First-principles data

Calculations on Pd₅Si [R32, no. 155] with r2SCAN meta-GGA yield an energy of formation of -0.26 eV per atom. Calculations on η-manganese(II) nitride [I4/mmm, no. 139] (under uniaxial strain of -0.8% in the [001] direction) with r2SCAN meta-GGA yield a net moment of 0.00 μB per atom. Calculations on Hf₂ZrN₂ [R-3m, no. 166] with rev-vdW-DF2 yield a calculated band gap of 0.00 eV. Calculations on TiZrGe [Ima2, no. 46] with DFT (PBEsol) yield a bulk modulus of 132 GPa. Calculations on Ca2MgSe3 [Immm] with r2SCAN meta-GGA (remark: doubtful) yield a mean electron mass of 0.42 electron masses. Calculations on LiAgAlGaS₄ [I-4, no. 82] with vdW-DF2 yield a mean electron mass of 0.27 electron masses. With r2SCAN meta-GGA, we obtain for BaZnCu₂P₂ [P-3m1, no. 164] an energy of formation of -0.50 eV per atom. With SG4, we obtain for Zr₂Ta₂CN [P2/m, no. 10] an energy of formation of -0.93 eV per atom. With HSE06 hybrid DFT, we obtain for AlGaNAs [Pmc2₁, no. 26] a volume of 15.9 Å³ per atom. With MACE-MPA-0 (machine-learned potential), we obtain for Ca₃PdAl₃Ge₂ [P-62m, no. 189] a lowest optical phonon at the zone centre (negative if imaginary) of 92.06 cm⁻¹. Calculations on BaAu₂InS₄ [I222, no. 23] with r2SCAN meta-GGA yield a calculated band gap of 0.00 eV. With PBEsol+SOC, we obtain for In₂Al₂AsSb₃ [P3m1, no. 156] a volume of 30.2 Å³ per atom. With WC, we obtain for MgHgZn₂Se₄ [P-4m2, no. 115] a volume of 24.8 Å³ per atom. Calculations on HfTiRuPtSb₂ [Cc, no. 9] ([010] axis strained by +2.4%, remaining dimensions unchanged) with BEEF-vdW yield a calculated smallest direct gap of 0.859 eV. With r2SCAN meta-GGA, we obtain for CdSiN2 [I-42d] a volume of 11.8 Å³ per atom. Calculations on Ti3Pt2Ga [P4/mmm] with HSEsol yield a volume of 14.9 Å³ per atom.